Formula, Space group, System, Functional, Result, lab value
NbSSe, "P3̄m1, no. 164", "sheet, 4 layers", LDA, work function 5.93 eV, -
dhcp Al, -, "neutral interstitial N (Nᵢ), 48-atom cell", PBE, density of states within about 0.4 eV of the Fermi level 0.387 states/eV per atom, -
orthorhombic SiSe₂, -, "neutral Si vacancy defect (v_Si), under +1.5% of biaxial strain in the (100) plane, 36-atom cell", PBE0@PBE, calculated widest gap near the Fermi level 2.804 eV; calculated gap between filled and empty levels 2.804 eV, undoped SiSe2 (phase not stated): band gap = 2.4 eV
K₂NaTaNb₂O₉, "Pm, no. 6", -, r2SCAN, energy of mixing from K3TaNb2O9 and Na3TaNb2O9 in the Amm2 structure 1.087 meV/atom, -